Calculated properties

crystal	symmetry	functional	formation energy [eV per atom]
K3Ni2SbO6	C2/m	r²SCAN+U	-1.61